Calculated properties

r²SCAN run on La4Hf3O12 in R-3, #148, (2-1-13)-oriented surface finished: specific surface energy = 1.30 J m⁻²